Simulation summary

* tetragonal ScGeNbO₆ (space group P4₂nm), 600 K: r²SCAN lattice contribution to the thermal conductivity parallel to a 4.9 W/m-K, b-axis lattice thermal conductivity 4.9 W/m-K, c-axis lattice thermal conductivity 4.6 W/m-K
* monoclinic SbF₅ (space group C2/c), 300 K: r²SCAN+rVV10 c-axis lattice thermal conductivity 3.3 W/m-K
* triclinic CuGaBrCl₃ (space group P1), 300 K: r²SCAN+rVV10 κL 0.80 W/m-K, κL (isotopically pure) 0.80 W/m-K, polycrystalline lattice thermal conductivity (100 nm grain size) 0.65 W/m-K, phonon thermal diffusivity Dph 0.51 mm²/s, ρc_v 1.57 MJ/(m³ K), anharmonic phonon linewidth as a percentage of phonon frequency (weighted by heat capacity) 7.4
* Ag2CdSiTe2Se2 (space group Fmm2), at 300 K: r²SCAN+rVV10 κL 0.47 W/m-K, κL (isotopically pure) 0.48 W/m-K, polycrystalline lattice thermal conductivity (100 nm grain size) 0.42 W/m-K, phonon thermal diffusivity Dph 0.34 mm²/s, ρc_v 1.40 MJ/(m³ K), anharmonic phonon linewidth as a percentage of phonon frequency (weighted by heat capacity) 7.5
* Tb2CuGe4O12 (space group P-1), at 300 K: r²SCAN κL 4.1 W/m-K, κL (isotopically pure) 4.1 W/m-K, polycrystalline lattice thermal conductivity (100 nm grain size) 2.9 W/m-K, phonon thermal diffusivity Dph 1.8 mm²/s, ρc_v 2.31 MJ/(m³ K), anharmonic phonon linewidth as a percentage of phonon frequency (weighted by heat capacity) 2.0
* cubic NaDyPd₆O₈ (space group Pm3̄), 600 K: r²SCAN κL 5.4 W/m-K, κL (isotopically pure) 5.5 W/m-K, polycrystalline lattice thermal conductivity (100 nm grain size) 4.0 W/m-K, phonon thermal diffusivity Dph 1.7 mm²/s, ρc_v 3.27 MJ/(m³ K), anharmonic phonon linewidth as a percentage of phonon frequency (weighted by heat capacity) 3.6
* Ca2Sb2O7 (space group Imma), at 300 K: r²SCAN lattice contribution to the thermal conductivity parallel to a 2.8 W/m-K, b-axis lattice thermal conductivity 3.4 W/m-K, c-axis lattice thermal conductivity 2.5 W/m-K
* monoclinic Ga₃AlN₄ (space group Cm), 300 K: r²SCAN κL 140 W/m-K, κL (isotopically pure) 150 W/m-K, polycrystalline lattice thermal conductivity (100 nm grain size) 33 W/m-K, phonon thermal diffusivity Dph 55 mm²/s, ρc_v 2.52 MJ/(m³ K), anharmonic phonon linewidth as a percentage of phonon frequency (weighted by heat capacity) 0.30
* CuZrTiO5 (space group P212121), at 300 K: r²SCAN lattice contribution to the thermal conductivity parallel to a 4.0 W/m-K, b-axis lattice thermal conductivity 3.9 W/m-K, c-axis lattice thermal conductivity 2.6 W/m-K
* trigonal Fe₂Co₃Ge (space group P3̄m1), 300 K: r²SCAN (remark: metallic, and in good metals electrons carry most of the heat; the lattice part leaves out scattering by electrons, so may be too high) lattice contribution to the thermal conductivity parallel to a 32 W/m-K, b-axis lattice thermal conductivity 32 W/m-K, c-axis lattice thermal conductivity 32 W/m-K
* SrCo2O4 (space group P21/m), at 600 K: r²SCAN+U κL 10 W/m-K, κL (isotopically pure) 10 W/m-K, polycrystalline lattice thermal conductivity (100 nm grain size) 7.6 W/m-K, phonon thermal diffusivity Dph 3.0 mm²/s, ρc_v 3.43 MJ/(m³ K), anharmonic phonon linewidth as a percentage of phonon frequency (weighted by heat capacity) 1.5
* monoclinic LaVO₄, 300 K: r²SCAN κL 2.3 W/m-K, κL (isotopically pure) 2.3 W/m-K, polycrystalline lattice thermal conductivity (100 nm grain size) 1.9 W/m-K, phonon thermal diffusivity Dph 1.0 mm²/s, ρc_v 2.24 MJ/(m³ K), anharmonic phonon linewidth as a percentage of phonon frequency (weighted by heat capacity) 3.0
* cubic Cd₃ZnTe₄ (space group P4̄3m), 300 K: r²SCAN+rVV10 κL 4.3 W/m-K, κL (isotopically pure) 4.3 W/m-K, polycrystalline lattice thermal conductivity (100 nm grain size) 2.3 W/m-K, phonon thermal diffusivity Dph 3.5 mm²/s, ρc_v 1.23 MJ/(m³ K), anharmonic phonon linewidth as a percentage of phonon frequency (weighted by heat capacity) 2.0
* cubic HfFeRuGe (space group F4̄3m), 600 K: r²SCAN κL 6.9 W/m-K, κL (isotopically pure) 7.3 W/m-K, polycrystalline lattice thermal conductivity (100 nm grain size) 5.4 W/m-K, phonon thermal diffusivity Dph 2.4 mm²/s, ρc_v 2.88 MJ/(m³ K), anharmonic phonon linewidth as a percentage of phonon frequency (weighted by heat capacity) 1.0
* NaAlH4 (space group I41/a), at 300 K: r²SCAN κL 2.9 W/m-K, κL (isotopically pure) 2.9 W/m-K, polycrystalline lattice thermal conductivity (100 nm grain size) 2.6 W/m-K, phonon thermal diffusivity Dph 1.5 mm²/s, ρc_v 1.89 MJ/(m³ K), anharmonic phonon linewidth as a percentage of phonon frequency (weighted by heat capacity) 2.9
* rhombohedral Sc₂SiS (space group R3̄m), 300 K: r²SCAN (remark: metallic, and in good metals electrons carry most of the heat; the lattice part leaves out scattering by electrons, so may be too high) lattice contribution to the thermal conductivity parallel to a 15 W/m-K, b-axis lattice thermal conductivity 15 W/m-K, c-axis lattice thermal conductivity 16 W/m-K
* cubic CuAlCr₄S₈ (space group F4̄3m), 600 K: r²SCAN κL 6.6 W/m-K, κL (isotopically pure) 6.6 W/m-K, polycrystalline lattice thermal conductivity (100 nm grain size) 3.5 W/m-K, phonon thermal diffusivity Dph 2.9 mm²/s, ρc_v 2.28 MJ/(m³ K), anharmonic phonon linewidth as a percentage of phonon frequency (weighted by heat capacity) 1.9
* monoclinic Ca₂W₃O₈ (space group Cm), 300 K: r²SCAN+U κL 11 W/m-K, κL (isotopically pure) 11 W/m-K, polycrystalline lattice thermal conductivity (100 nm grain size) 5.9 W/m-K, phonon thermal diffusivity Dph 4.3 mm²/s, ρc_v 2.48 MJ/(m³ K), anharmonic phonon linewidth as a percentage of phonon frequency (weighted by heat capacity) 1.1
* Ca2MgBiSb (space group Cmc21), at 300 K: r²SCAN+rVV10 κL 1.2 W/m-K, κL (isotopically pure) 1.2 W/m-K, polycrystalline lattice thermal conductivity (100 nm grain size) 0.82 W/m-K, phonon thermal diffusivity Dph 0.88 mm²/s, ρc_v 1.32 MJ/(m³ K), anharmonic phonon linewidth as a percentage of phonon frequency (weighted by heat capacity) 3.1
* monoclinic TeO₃ (space group C2/m), 300 K: r²SCAN+rVV10 lattice contribution to the thermal conductivity parallel to a 56 W/m-K, b-axis lattice thermal conductivity 54 W/m-K, c-axis lattice thermal conductivity 10 W/m-K
* orthorhombic Sr₃GaP₃ (space group Cmce), 600 K: r²SCAN+rVV10 κL 1.4 W/m-K, κL (isotopically pure) 1.4 W/m-K, polycrystalline lattice thermal conductivity (100 nm grain size) 1.0 W/m-K, phonon thermal diffusivity Dph 0.88 mm²/s, ρc_v 1.54 MJ/(m³ K), anharmonic phonon linewidth as a percentage of phonon frequency (weighted by heat capacity) 4.6
* Ba6PtTi5O18 (space group P3m1), at 600 K: r²SCAN lattice contribution to the thermal conductivity parallel to a 1.6 W/m-K, b-axis lattice thermal conductivity 1.6 W/m-K, c-axis lattice thermal conductivity 1.6 W/m-K
* orthorhombic VPd₂ (space group Immm), 600 K: r²SCAN (remark: metallic, and in good metals electrons carry most of the heat; by r2SCAN, their part is 45 W/(m K) at 300 K; the lattice part leaves out scattering by electrons, so may be too high) lattice contribution to the thermal conductivity parallel to a 6.7 W/m-K, b-axis lattice thermal conductivity 4.2 W/m-K, c-axis lattice thermal conductivity 3.2 W/m-K
* alphaII-VO(PO₄), 300 K: r²SCAN+rVV10 lattice contribution to the thermal conductivity parallel to a 13 W/m-K, b-axis lattice thermal conductivity 13 W/m-K, c-axis lattice thermal conductivity 3.9 W/m-K